Calculated properties

Calculations on Cu_4/(2×1)-O/W(110) (θ_O = 0.5 ML, O at 3-fold hollow sites) (lowest in energy among the heaped or upright isomers) with r2SCAN+rVV10 yield a shortest Cu-Cu distance within the cluster of 2.30 Å, a shortest distance to a surface W atom of 2.52 Å, a net Bader charge on the cluster of -0.17 e, a net Hirshfeld spin moment on the cluster of 0.0 μB and an adhesion energy against the free cluster frozen in this shape (positive if bound) of 7.00 eV.

With scalar-relativistic r2SCAN, we obtain for an isolated B⁰–K⁰ atom pair (for the lowest state found, signed by the polarity of the potassium end) a dipole moment (0.07 Å apart) of 2.66 D, a dipole moment (0.1 Å apart) of 2.64 D, a dipole moment (0.125 Å apart) of 2.15 D, a dipole moment (0.15 Å apart) of 1.99 D, a dipole moment (0.2 Å apart) of 1.74 D and a dipole moment (0.25 Å apart) of -5.08 D.

With PBE0-D3(BJ)/SMD//B3LYP-D4, we obtain for Si–O bond cleavage in SiF3-OSiH3 (a cluster model of SiO2) by H2SO4 in aqueous solution (associative route in 1 M pre-associated etchant with 3 extra explicit solvent waters, an alternative to the lowest-lying route located) (remark: this method missed its lab check) a Gibbs energy barrier at 25 °C (largest rise from the reactants or any minimum reached first) of 76.4 kJ/mol.

Calculations on Ge on Si's site next to interstitial H in alpha-quartz SiO2 [P3221] (charge 0, spin 1/2, about C1 symmetry, nucleus: H with 1 O at 0.97 Å, part of the defect, 2.79 Å from the atom with the most spin) with r2SCAN on HSE06 geometries (remark: this charge is never the stable one) yield an isotropic ¹H hyperfine coupling a of 0.17 MHz, an axial ¹H hyperfine coupling b (A∥ = a + 2b) of 1.62 MHz and a net spin on the atom (in its Voronoi cell) of 0.003 electrons.

With hybrid DFT (HSE06), we obtain for O in an interstitial position (O_{i}) in 4H-carborundum [#186] (4H polytype, charge -1, spin 1/2, about Cs symmetry, nucleus: C with 4 Si at 1.88 to 1.90 Å, 3.6 Å from the atom with the most spin) (remark: this charge is never the stable one; probably depends on the cell's size) a principal ¹³C hyperfine value (smallest in size) of 32.0 MHz, a principal ¹³C hyperfine value (middle in size) of 32.3 MHz, a principal ¹³C hyperfine value (largest in size) of 33.1 MHz and a core-polarization part of the isotropic ¹³C hyperfine coupling of 0.78 MHz.

Calculations on one Ne atom in a-Si2N2O (at the bottleneck of one simulation cell, within a ring of 5 Si, 4 N and 1 O, centered 1.85 Å from the nearest atom of the unperturbed glass, shortest contact Ne···O 2.19 Å) with r2SCAN+rVV10 (remark: a learned potential made the glass) yield a length of the hop over the barrier of 4.8 Å, a largest net move of an atom of the glass in the hop over the barrier of 0.1 Å, a barrier of that single hop from its shallower side (at coarser settings) of 2.04 eV and a barrier of that single hop from its deeper side (at coarser settings) of 2.11 eV.

Calculations on LuAu4 [#87] (cell and coordinates from the r²SCAN meta-GGA) with DFT (r2SCAN) yield a ballistic conductance per area (across the (001) plane) of 0.444 ×10¹⁵ S/m², a ballistic conductance per area (across the (100) plane) of 0.443 ×10¹⁵ S/m², a ballistic conductance per area (across the (110) plane) of 0.450 ×10¹⁵ S/m², a ballistic conductance per area (across the (101) plane) of 0.470 ×10¹⁵ S/m² and a ballistic conductance per area (across the (111) plane) of 0.475 ×10¹⁵ S/m².

Calculations on RuO4 adsorbed on a full inhibitor layer of butylphosphonic acid (bound by BuPO3H2 → PC4H10O3* + ½ H2; 5.4 per nm²) on Cu (111), bare (10 Pa gas pressure, 1.48 nm² cell) with transition-state theory on optB88-vdW//r2SCAN+rVV10 (remark: not checked against measurements; the adsorbed precursor is ionized, so this holds only at about one per cell; with estimated vibrations) yield a log10 of the equilibrium fractional coverage by the intact molecule, ignoring reactions (250 °C) of -6.9.

With r2SCAN+rVV10, we obtain for the reaction Ga(CH3)2* + H* → GaCH3* + CH4(g) (elimination from an adsorbed fragment; the group's CH3 leaves with the other site's H) at neighbouring atoms of two dimers in one row (Ge-Ga(CH3)2 and Ge-H) on otherwise H-covered Ge(001)-2×1 (2.56 nm² cell) (remark: not checked against measurements) a reaction energy (to the separated products) of 0.14 eV, a reaction energy (to the adsorbed products, before desorption) of 0.12 eV and a desorption energy of the gaseous product of 0.02 eV.

Calculations on the transition state of the gas-phase reaction Al(CH3CH(CH3)O)(CH3)2 + cyclo[OSiH2OSiH2OSiH2OSiH2] → Al(OSiH2OSiH2OSiH2OSiH2OCH(CH3)2)(CH3)2 (singlet path, step 2 of 2; second reactant: a molecular model of a siloxane ring of four Si; surface modeled: silica) with ωB97X-D3(BJ) yield a magnitude of the imaginary frequency of 80 cm-1 and a total Hirshfeld charge on the first reactant's atoms of 0.09 e.

With DFT (r2SCAN), we obtain for Si3Ge (P-4m2) with Bi on 0.694% of the Si sites (2.5×10²⁰ cm⁻³) (ordered alloy, periodic array of neutral dopants, site beside 2 Si and 2 Ge, at the undoped r2SCAN lattice, site symmetry mm2, no spin-orbit coupling) (remark: not checked against measurements; another form is close in energy, and other methods may prefer it) a dopant scattering potential for electrons (rms matrix element times cell volume, between states 0.38 Å⁻¹ apart and 0.18 eV from the band edge) of 80 eV Å³.

With transition-state theory on optB88-vdW//r2SCAN+rVV10, we obtain for MoO2Cl2 adsorbed on a full inhibitor layer of 2,2,6,6-tetramethyl-3,5-heptanedione (enol) (bound by Hthd + NH2* → C11H19O2* + NH3; 1.7 per nm²), less one molecule per cell, on amorphous Si3N4 with 4.3×10¹⁴ cm⁻² NH2 and 4.3×10¹⁴ cm⁻² NH (10 Pa gas pressure, 1.16 nm² cell) (remark: not checked against measurements; one patch of a glass that a learned potential made; the reference layer relaxed to a lower form; the slab has a lower form; with estimated vibrations) a log10 of the equilibrium fractional coverage by the intact molecule, ignoring reactions (400 °C) of -4.2.

Calculations on the EI fragmentation BH2(SiH3) + e⁻ → [SiH3]⁺ + BH2 + 2e⁻ (gas phase) with CCSD(T)//ωB97X-D3(BJ) (remark: not checked against measurements) yield a thermochemical threshold energy at 0 K of 11.74 eV.

With DFT (PBEsol), we obtain for the CsCl-type NiAl(110) / 15.5 O atoms per nm² / CsCl-type NiAl(110) junction (listed from the bottom up, close-packed rows parallel) (remark: the same calculation in r2SCAN missed its lab check; an idealized interface; the parted faces rebuild; a lower structure may exist) a work of separation (at the weakest cut) of 2.21 J/m².

With transition-state theory on rev-vdW-DF2//r2SCAN+rVV10 (no better than guessing on published processes), we obtain for the initial uptake of tricarbonyl(trimethylenemethane)ruthenium after the inhibitor butanethiol (100 Pa; a layer with a one-molecule gap in each cell wherever it stays) on bare TiN(100) versus amorphous Si3N4 with 4.3 NH2 and 4.3 NH per nm² (precursor at 10 Pa) (remark: this method missed its lab check on sticking probabilities; first steps on ideal surfaces, not a film's selectivity; one patch of a glass that a learned potential made; the limits are for a further step that takes 1 s or no time; the slab has a lower form; this approach missed its lab check on selectivity; uptake on TiN(100) is rough) a lower limit of log10 of the uptake rate on TiN(100) over that on Si3N4 (150 °C) of -26.4, a lower limit of log10 of the uptake rate on TiN(100) over that on Si3N4 (250 °C) of -21.7, a lower limit of log10 of the uptake rate on TiN(100) over that on Si3N4 (350 °C) of -18.5, a upper limit of log10 of the uptake rate on TiN(100) over that on Si3N4 (150 °C) of -21.2, a upper limit of log10 of the uptake rate on TiN(100) over that on Si3N4 (250 °C) of -16.2 and a upper limit of log10 of the uptake rate on TiN(100) over that on Si3N4 (350 °C) of -13.9.

With DFT (PBEsol), we obtain for diffusion of the Mo self-interstitial along the (211) twin boundary in C11b MoSi2 (remark: not checked against measurements; the defect's lowest form includes an antisite, and might come apart; may depend on the cell's width) a migration barrier (along [1-20]) of 2.40 eV, a migration barrier (along [21-5]) of 2.40 eV, a migration barrier in the easiest direction minus the bulk's of 1.17 eV and a migration barrier in the easiest direction minus the bulk's, plus the segregation energy of -4.09 eV.

Calculations on the gas-phase reaction Al(EtCp)(CH3)2 → Al(CH3)3 + cyclo[C(CH2)CHCHCHCH] with rev-vdW-DF2//PBE0-D3(BJ) (remark: the same calculation in ωB97M-V missed its lab check on main-group barriers; a bond opens before this saddle, over an unknown barrier) yield an activation enthalpy at 298 K (one step) of 159.8 kJ/mol.

With DD-RSH-CAM, we obtain for an As-for-Mo substitution (AsMo) in 2H-molybdenum(IV) telluride (remark: this method missed its lab check) a transition level above valence band (+1/0) of 0.19 eV, a transition level below conduction band (+1/0) of 0.95 eV, a transition level above valence band (0/-1) of 0.64 eV and a transition level below conduction band (0/-1) of 0.50 eV.

With r2SCAN+rVV10//rev-vdW-DF2, we obtain for the elementary step CH3CHC(O)CHC* + O* → CH3CC(O)CHC* + OH* on Ru(0001) (remark: not checked against measurements) a reaction energy (each species adsorbed separately) of 1.04 eV.

Calculations on CH2CNC* → CH2C* + CN* on Al-terminated RuAl(100) with rev-vdW-DF2 (remark: this method missed its lab check) yield an activation barrier from the adsorbed reactant of 1.13 eV.

Calculations on an isolated Mg⁰–P⁰ atom pair (lowest state identified, atoms colliding head-on, vs. initial relative kinetic energy) with scalar-relativistic r2SCAN (remark: not checked against measurements) yield a distance of closest approach (at 1000 eV) of 0.3768 Å and a distance of closest approach (at 3000 eV) of 0.231 Å.

Calculations on a Si dangling bond (backed by three O) near the interface of SiO2 on the polar faces of 4H-SiC (4.6 Å into the amorphous SiO2 from interface 1, the Si face, (0001), of 4H-SiC against SiO2, total charge 0, reaction: Si• + NH3 → Si-NH2 + H) with HISS (remark: one path at one site in one model; the bonds that change differ from those named; not checked against measurements) yield an energy of the transition state relative to the neutral dangling bond alone and NH3 in the gas of 0.67 eV and an energy of the final state relative to the neutral dangling bond alone and NH3 in the gas of -0.09 eV.

Calculations on gaseous NbS⁺ (cation of: niobium monosulfide) with ωB97M-V//ωB97X-D3(BJ) yield a ground-state spin multiplicity of 3.

With transition-state theory on HSE06-D3(BJ)//r2SCAN+rVV10, we obtain for the reaction Si-H* + SiH2I2 → Si-I* + SiH3I on H-passivated Si(100)-2×1 with each dimer atom bonded to one H (10 Pa gas pressure, 1.18 nm² cell) (remark: not checked against measurements) a log10 of the rate constant of desorption of the gaseous product in s⁻¹ (250 °C) of 13.0.